- near-interfacial V_O in an amorphous HfO2/InGaZnO4 bilayer, both layers amorphous, layer: amorphous InGaZnO4, distance from interface 1: 5.1 Å, bonded atoms: 2 Ga + 1 In + 1 Zn: HSE06 (remark: one site in one model; one charge is only metastable; the glass itself may hold the carrier; the defect moves or rebonds away from this site; not converged with the cell's size; a lower structure may be missing; this method missed its lab check) thermodynamic transition level ε(+2/0) relative to the valence band maximum of amorphous InGaZnO4 3.35 eV, E_CBM(a-InGaZnO4) − ε(+2/0) -0.72 eV, thermodynamic transition level ε(+2/0) relative to the valence band maximum of amorphous HfO2 3.11 eV, E_CBM(a-HfO2) − ε(+2/0) 2.45 eV
- Mg-Si codoped zincblende GaN with 4.17% and 4.17% of the cations replaced, respectively, zero external stress, random alloy modelled by one Ga44Mg2Si2N48 SQS: r2SCAN+rVV10 effective coordination number of N 3.9, average length of bonds to N 1.935 Å
- acac* → CH3CCHC(CH3)O* + O* step on the Al/Ir-terminated (110) facet of IrAl, acac: acetylacetonate: optB88-vdW//rev-vdW-DF2 (remark: not checked against measurements) ΔE_rxn (species adsorbed separately) -0.31 eV
- an isolated pair of neutral Zr and Xe atoms, lowest electronic state found: scalar-relativistic r2SCAN highest occupied molecular orbital energy at a separation of 0.35 Å -4.82 eV, highest occupied molecular orbital energy at a separation of 0.4 Å -4.38 eV, highest occupied molecular orbital energy at a separation of 0.45 Å -4.43 eV, highest occupied molecular orbital energy at a separation of 0.5 Å -3.92 eV, highest occupied molecular orbital energy at a separation of 0.6 Å -2.94 eV, highest occupied molecular orbital energy at a separation of 0.7 Å -3.52 eV
- alpha-quartz SiO2 [P3221], Hf on Si's site next to interstitial O, charge -1, spin 1/2, about C1 symmetry, nucleus: Si with 5 O at 1.65 to 1.79 Å, 1.79 Å from the atom with the most spin: r2SCAN on HSE06 geometries (remark: the isotropic part lacks core polarization) ²⁹Si isotropic hyperfine coupling constant 38.0 MHz, ²⁹Si anisotropic hyperfine parameter b (with A∥ = a + 2b) -1.21 MHz
- monoclinic hafnium oxide [P21/c, #14], interstitial H atom neighboring substitutional Al on the Hf site, net spin moment: 1 μB for charge +1, 0 μB for charge 0: HSE06 (remark: the same atoms are lower as another defect; such energies were too low in their lab check) vertical emission energy for radiative electron capture at charge state +1 3.97 eV
- the gas-phase dissociative ionization e⁻ + Ru(PhEt)(chd) → Ru(chd) + PhEt⁺ + 2 e⁻, PhEt: ethylbenzene, chd: 1,3-cyclohexadiene: B2GP-PLYP-D3(BJ)//ωB97X-D3(BJ) (remark: not checked against measurements) thermochemical reaction threshold ΔE(0 K) 12.29 eV
- gas-phase ion-pair formation e⁻ + SiCl(NHMe) → SiCl⁻ + NHMe⁺ (rearranged) + e⁻: ωB97M-V//ωB97X-D3(BJ) (remark: not checked against measurements) thermochemical reaction threshold ΔE(0 K) 9.17 eV
- elementary step CHC* + * → C2* + H* on Ru(10-15): optB88-vdW//rev-vdW-DF2 (remark: not checked against measurements) ΔE_rxn (species adsorbed separately) 0.04 eV
- am-InGaZnO4, O atom (bonded to 1 In, 1 Ga and 1 Zn; 2.75 Å from the defect) at an O vacancy holding two H (charge 0; as two H on metals; the missing O was bonded to 3 In and 1 Zn; nearest metals Zn at 1.9 Å, In at 2.2 Å, In at 2.2 Å, In at 2.3 Å and Zn at 3.0 Å): HSE06 on r2SCAN geometries (remark: such values missed their lab check; a learned potential made the glass; the sign means little, as η is near 1) ¹⁷O NMR quadrupolar coupling parameter C_Q 4.02 MHz
- diamond cubic Si [Fd-3m], Au on Si's site next to N on Si's site, charge 0, spin 1, about C3v symmetry, nucleus: Si with 3 Si at 2.34 Å and 1 Au at 2.41 Å, 2.41 Å from the atom with the most spin, mean of 3 alike: HSE06 (remark: the ground state is unsure; the isotropic part lacks core polarization) ²⁹Si isotropic hyperfine coupling constant -50.4 MHz, ²⁹Si anisotropic hyperfine parameter b (with A∥ = a + 2b) -15.5 MHz
- amorphous indium-gallium oxide (1:2 In:Ga), O atom (bonded to 3 Ga; 3.03 Å from the defect) at an O vacancy (charge 0; the missing O was bonded to 2 In and 2 Ga; nearest metals Ga at 1.8 Å, In at 1.8 Å, Ga at 2.2 Å, In at 2.8 Å and Ga at 3.5 Å): r2SCAN (remark: not checked against measurements; a learned potential made the glass; includes a lasting rearrangement of the glass; with the core hole its sign may differ) ΔEB(O 1s, initial state) with respect to the pristine-film O average -0.44 eV, initial-state chemical shift of the O 1s XPS binding energy from the same atom's defect-free value 0.18 eV
- wurtzite GaN with Ti on 12.5% of the cation sites and compensating vacancies on 4.17% of the cation sites, stress-free, one quasi-random Ga40Ti6N48 cell: r2SCAN+rVV10 (remark: not checked against measurements) piezoelectrically stiffened longitudinal sound velocity along the c axis 7.61 km s⁻¹
- a-In-Ga-Zn-O (In:Ga:Zn = 2:3:1) containing an H_i defect, realization no. 3 of the 174-atom cell: DD-PBE0 (remark: a learned potential made the glass; not checked against measurements) depth of the (+1/-1) level below the conduction band edge with each charge state at its most stable site and only the hydride counted at -1 -0.25 eV, trap depth below EC of the (+1/-1) level, with the energetically preferred site taken for each charge 0.05 eV
- N on Cl's site in free-standing monolayer ZrNCl (β): r2SCAN+rVV10 (remark: such values missed their lab check) (0/-2) defect level above the top of the valence band 1.54 eV, (0/-2) defect level below the bottom of the conduction band 0.65 eV, CTL (0/-2) w.r.t. vacuum -5.40 eV
- free pair of neutral silicon and rhenium atoms, lowest-energy state found, with respect to the isolated atoms: scalar-relativistic r2SCAN (remark: not checked against measurements; lacks spin-orbit coupling, which matters here) potential energy of interaction with the atoms 0.9 Å apart 185.7 eV, potential energy of interaction with the atoms 1 Å apart 116.4 eV, potential energy of interaction with the atoms 1.1 Å apart 73.46 eV, potential energy of interaction with the atoms 1.2 Å apart 46.79 eV, potential energy of interaction with the atoms 1.3 Å apart 29.48 eV, potential energy of interaction with the atoms 1.4 Å apart 17.97 eV